Simulation summary

Formula & Space group & System & Theory & Remark & Result \\
\hline
Sc11Nb3O24 (scandium niobium oxide) & P1 & W_Nb, Wyckoff 1a (0.51, 0.32, 0.65), at the chemical potential limit that most favors the defect & r2SCAN with HSE06 band edges & further charges may be stable & ΔHf (EF = E_VBM + Eg/2) -0.97 eV \\
Co-Ru-Ir compound Co2RuIr & I-4m2 & - & r2SCAN + spin-orbit coupling & - & orbital moment of Ru for c-axis magnetisation 0.021 Bohr magnetons; orbital moment of Ir for c-axis magnetisation -0.012 Bohr magnetons; local orbital moment on Ru for spin quantisation along the a axis 0.038 Bohr magnetons \\
Sr-Ag-Zn-Sn compound SrAgZn2Sn & Imm2 & - & r2SCAN meta-GGA & - & C44 10.4 GPa; C55 8.8 GPa \\
Ba2Mg2Sb3 (barium magnesium antimonide) & C2/m & - & HSE06 + spin-orbit coupling & - & undoped Seebeck coefficient along the best-conducting direction at 300 K 121 μV/K; intrinsic thermopower along the second most conductive direction at 300 K -255 μV/K; intrinsic thermopower along the second most conductive direction at 900 K -39 μV/K \\
eulytine-type Bi4Ge3O12(110) on a rhombohedral ZnTiO3(10-14) substrate & - & - & r2SCAN+rVV10 & - & work of separation (WoS) 0.97 J/m²; interfacial dipole shift -0.53 eV \\
rhombohedral Ti2O3(0001) on a trigonal SnSe2(0001) substrate & - & - & r2SCAN+rVV10 & - & interfacial dipole shift -1.44 eV \\
HgP2 (mercury phosphide) & P6_3/mmc & - & r2SCAN+rVV10 shifted to the HSE06 gap & - & calculated absorption onset relative to the band gap 0.24 eV; ideal solar cell efficiency for a 0.5 μm thick absorber with direct absorption only 6.9 % \\
TiAl(101) on top of γ-LiAlO2-structured LiAlO2(100) & - & - & r2SCAN+rVV10 with HSE06 band edges & - & ΦBn 2.00 eV \\